First-principles data

When W2Cr3Fe (Amm2) (keeping the W2Cr3Mo lattice) is calculated with r2SCAN (remark: doubtful; without LO-TO splitting), the maximum zone-center phonon frequency (no LO-TO splitting) is 289 cm-1.
We ran PBEsol on ScIrGa2 (Cmcm) (at a pressure of 6 GPa) (remark: without LO-TO splitting) and found that its maximum zone-center phonon frequency (no LO-TO splitting) is 255 cm-1.
When AuAsTe4 (C2/m) (uniaxial strain ε = -0.75% along [100]) is calculated with MACE-MPA-0 (machine-learned potential) (remark: without LO-TO splitting), the maximum zone-center phonon frequency (no LO-TO splitting) is 145 cm-1.
We ran PBEsol on Ba3MgO (Pm-3m) (remark: without LO-TO splitting) and found that its maximum zone-center phonon frequency (no LO-TO splitting) is 139 cm-1.
When ZrTi3Ge2 (I4mm) is calculated with HSE06 (remark: without LO-TO splitting), the maximum zone-center phonon frequency (no LO-TO splitting) is 342 cm-1.
When Ra2LaMoO6 (Fm-3m) (-1% biaxial strain parallel to (001)) is calculated with r2SCAN (remark: without LO-TO splitting), the maximum zone-center phonon frequency (no LO-TO splitting) is 769 cm-1.
When cadmium niobate (Fd-3m) is calculated with r2SCAN (remark: without LO-TO splitting), the maximum zone-center phonon frequency (no LO-TO splitting) is 889 cm-1.
We ran HSE06 on HgZn3S4 (Cm) (at a pressure of 1.5 GPa) (remark: without LO-TO splitting) and found that its maximum zone-center phonon frequency (no LO-TO splitting) is 338 cm-1.
We ran LDA on La3CSb (Pm-3m) (remark: without LO-TO splitting) and found that its maximum zone-center phonon frequency (no LO-TO splitting) is 286 cm-1.
We ran SevenNet-l3i5 (machine-learned potential) on Al3N2As (P3m1) (remark: doubtful: it relaxed to a cell whose proportions differ from the given one's by over 8%; without LO-TO splitting) and found that its maximum zone-center phonon frequency (no LO-TO splitting) is 709 cm-1.
When ZrSi2 (Cmcm) is calculated with HSE06 (remark: without LO-TO splitting), the maximum zone-center phonon frequency (no LO-TO splitting) is 453 cm-1.
When Al2Se5 (I4/m) is calculated with PBEsol (remark: without LO-TO splitting), the maximum zone-center phonon frequency (no LO-TO splitting) is 399 cm-1.
We ran r2SCAN on InAl3AsSb3 (Cm) (under biaxial strain of +3% in the (001) plane, other dimensions fixed) (remark: without LO-TO splitting) and found that its maximum zone-center phonon frequency (no LO-TO splitting) is 313 cm-1.
We ran r2SCAN on MnCo2CuN (P4/mmm) (remark: without LO-TO splitting) and found that its maximum zone-center phonon frequency (no LO-TO splitting) is 709 cm-1.
When Ba2Cu2Cd2S5 (C2/m) (uniaxial strain ε = +2% along [001]) is calculated with PBEsol (remark: without LO-TO splitting), the maximum zone-center phonon frequency (no LO-TO splitting) is 295 cm-1.
When La2AgSi (Fm-3m) is calculated with optB88-vdW (remark: without LO-TO splitting), the maximum zone-center phonon frequency (no LO-TO splitting) is 184 cm-1.
We ran r2SCAN on BaSrTe2 (R3m) (remark: without LO-TO splitting) and found that its maximum zone-center phonon frequency (no LO-TO splitting) is 141 cm-1.
We ran HSE06 on AsNO (Cc) (remark: without LO-TO splitting) and found that its maximum zone-center phonon frequency (no LO-TO splitting) is 1048 cm-1.
When Ga6P2As3Sb (P-4m2) (+3% biaxial strain parallel to (001)) is calculated with HSE06 (remark: without LO-TO splitting), the maximum zone-center phonon frequency (no LO-TO splitting) is 346 cm-1.
We ran PBEsol on In2GaAl3P6 (C222) (remark: without LO-TO splitting) and found that its maximum zone-center phonon frequency (no LO-TO splitting) is 432 cm-1.
When NaLiBe2Sb2 (P-3m1) (uniaxial strain ε = +1.2% along [11-20]) is calculated with AM05 (remark: without LO-TO splitting), the maximum zone-center phonon frequency (no LO-TO splitting) is 473 cm-1.
We ran PBEsol on Zr3NiN (Cmcm) (remark: without LO-TO splitting) and found that its maximum zone-center phonon frequency (no LO-TO splitting) is 507 cm-1.
When Cd2MgSe2Te (P3m1) is calculated with r2SCAN (remark: without LO-TO splitting), the maximum zone-center phonon frequency (no LO-TO splitting) is 302 cm-1.
When ScPd5Si (P4/mmm) is calculated with PET-MAD-S 1.6 (machine-learned potential) (remark: without LO-TO splitting), the maximum zone-center phonon frequency (no LO-TO splitting) is 334 cm-1.